Computed values

## amorphous GaZnO_x (Ga/Zn = 5/1), nearest metal to an H on metal at an O vacancy holding one H (charge -1; with two electrons trapped on metals)
r2SCAN meta-GGA results
remark: such values missed their lab check; a learned potential made the glass; some sites include a lasting rearrangement of the glass
size of the quadrupole coupling C_Q of ⁷¹Ga (mean over 21 sites where that is Ga): 21.2 MHz
size of the quadrupole coupling C_Q of ⁷¹Ga (lowest of 21 sites where that is Ga): 6.1 MHz
size of the quadrupole coupling C_Q of ⁷¹Ga (highest of 21 sites where that is Ga): 37.0 MHz
scatter (1σ) of the size of the quadrupole coupling C_Q of ⁷¹Ga (over 21 sites where that is Ga): 7.8 MHz
size of the quadrupole coupling C_Q of ⁷¹Ga (mean over the 12 sites where it's bonded to 3 O and 1 H): 21.8 MHz
size of the quadrupole coupling C_Q of ⁷¹Ga (mean over the 9 sites where it's bonded to 4 O and 1 H): 20.5 MHz

## amorphous InGaZnO4 quenched at 270 K/ps, nearest metal to an H on metal at an O vacancy holding one H (charge -1; with two electrons trapped on metals)
LAK on r²SCAN geometries results
remark: such values missed their lab check; a learned potential made the glass; most sites may ionize in a larger cell; some sites aren't minima in HSE06; some sites include a lasting rearrangement of the glass; most sites are probably less stable than at charge +1
size of the quadrupole coupling C_Q of ⁷¹Ga (mean over 14 sites where that is Ga): 21.7 MHz
size of the quadrupole coupling C_Q of ⁷¹Ga (lowest of 14 sites where that is Ga): 7.8 MHz
size of the quadrupole coupling C_Q of ⁷¹Ga (highest of 14 sites where that is Ga): 38.9 MHz
scatter (1σ) of the size of the quadrupole coupling C_Q of ⁷¹Ga (over 14 sites where that is Ga): 7.5 MHz
size of the quadrupole coupling C_Q of ⁷¹Ga (mean over the 4 sites where it's bonded to 4 O and 1 H): 18.4 MHz

## a-InGaZnO (In:Ga:Zn = 2:1:2), nearest metal to an H on metal at an O vacancy holding one H (charge +1)
r2SCAN meta-GGA results
remark: such values missed their lab check; a learned potential made the glass; some sites include a lasting rearrangement of the glass
size of the quadrupole coupling C_Q of ⁷¹Ga (highest of 9 sites where that is Ga): 26.0 MHz
scatter (1σ) of the size of the quadrupole coupling C_Q of ⁷¹Ga (over 9 sites where that is Ga): 6.9 MHz

## amorphous GaZnO_x (Ga/Zn = 2/1), nearest metal to an H on metal at interstitial H (charge -1)
LAK on r²SCAN geometries results
remark: such values missed their lab check; a learned potential made the glass; some sites include a lasting rearrangement of the glass; most sites probably have a lower form
size of the quadrupole coupling C_Q of ⁷¹Ga (highest of 24 sites where that is Ga): 36.3 MHz
scatter (1σ) of the size of the quadrupole coupling C_Q of ⁷¹Ga (over 24 sites where that is Ga): 8.4 MHz
size of the quadrupole coupling C_Q of ⁷¹Ga (mean over the 15 sites where it's bonded to 3 O and 1 H): 20.7 MHz
size of the quadrupole coupling C_Q of ⁷¹Ga (mean over the 8 sites where it's bonded to 4 O and 1 H): 22.4 MHz

## amorphous Ga2O3, metal with a share of the trapped electrons at an O vacancy holding one H (charge -1; with two electrons trapped on metals)
r2SCAN meta-GGA results
remark: such values missed their lab check; a learned potential made the glass; some sites aren't minima in HSE06; some sites include a lasting rearrangement of the glass
size of the quadrupole coupling C_Q of ⁷¹Ga (mean over the 4 sites where it's bonded to 3 O and 1 H): 27.8 MHz
size of the quadrupole coupling C_Q of ⁷¹Ga (mean over the 8 sites where it's bonded to 4 O): 23.2 MHz

## amorphous InGaO_x (In/Ga = 1/2), nearest metal to an H on metal at an O vacancy holding one H (charge -1; with two electrons trapped on metals)
LAK on r²SCAN geometries results
remark: such values missed their lab check; a learned potential made the glass; some sites may ionize in a larger cell; some sites aren't minima in HSE06; some sites include a lasting rearrangement of the glass; most sites are probably less stable than at charge +1
size of the quadrupole coupling C_Q of ⁷¹Ga (mean over 21 sites where that is Ga): 25.1 MHz
size of the quadrupole coupling C_Q of ⁷¹Ga (lowest of 21 sites where that is Ga): 8.1 MHz
size of the quadrupole coupling C_Q of ⁷¹Ga (highest of 21 sites where that is Ga): 39.1 MHz
scatter (1σ) of the size of the quadrupole coupling C_Q of ⁷¹Ga (over 21 sites where that is Ga): 8.3 MHz
size of the quadrupole coupling C_Q of ⁷¹Ga (mean over the 12 sites where it's bonded to 3 O and 1 H): 24.7 MHz
size of the quadrupole coupling C_Q of ⁷¹Ga (mean over the 9 sites where it's bonded to 4 O and 1 H): 25.7 MHz

## a-InGaZnO (In:Ga:Zn = 1:1:2), nearest metal to an H on metal at an O vacancy holding one H (charge -1; with two electrons trapped on metals)
LAK on r²SCAN geometries results
remark: such values missed their lab check; a learned potential made the glass; most sites may ionize in a larger cell; some sites include a lasting rearrangement of the glass; most sites are probably less stable than at charge +1
size of the quadrupole coupling C_Q of ⁷¹Ga (mean over 10 sites where that is Ga): 15.6 MHz
size of the quadrupole coupling C_Q of ⁷¹Ga (lowest of 10 sites where that is Ga): 3.8 MHz
size of the quadrupole coupling C_Q of ⁷¹Ga (highest of 10 sites where that is Ga): 29.3 MHz
scatter (1σ) of the size of the quadrupole coupling C_Q of ⁷¹Ga (over 10 sites where that is Ga): 7.2 MHz

## amorphous In-Ga-Zn oxide (In:Ga:Zn = 2:1:3), metal with a share of the trapped electrons at an O vacancy (charge 0)
LAK on r²SCAN geometries results
remark: such values missed their lab check; a learned potential made the glass; some sites may ionize in a larger cell
size of the quadrupole coupling C_Q of ⁷¹Ga (mean over 7 sites where that is Ga): 18.5 MHz
size of the quadrupole coupling C_Q of ⁷¹Ga (lowest of 7 sites where that is Ga): 12.3 MHz
size of the quadrupole coupling C_Q of ⁷¹Ga (highest of 7 sites where that is Ga): 26.1 MHz
scatter (1σ) of the size of the quadrupole coupling C_Q of ⁷¹Ga (over 7 sites where that is Ga): 5.2 MHz

## amorphous InGaO_x (In/Ga = 2/1), metal with a share of the trapped electrons at interstitial H (charge -1; with two electrons trapped on metals)
r2SCAN meta-GGA results
remark: such values missed their lab check; a learned potential made the glass; most sites may ionize in a larger cell; some sites aren't minima in HSE06; most sites include a lasting rearrangement of the glass; most sites are probably less stable than at charge +1
size of the quadrupole coupling C_Q of ⁷¹Ga (mean over 10 sites where that is Ga): 17.4 MHz
size of the quadrupole coupling C_Q of ⁷¹Ga (lowest of 10 sites where that is Ga): 5.5 MHz
size of the quadrupole coupling C_Q of ⁷¹Ga (highest of 10 sites where that is Ga): 33.0 MHz
scatter (1σ) of the size of the quadrupole coupling C_Q of ⁷¹Ga (over 10 sites where that is Ga): 8.7 MHz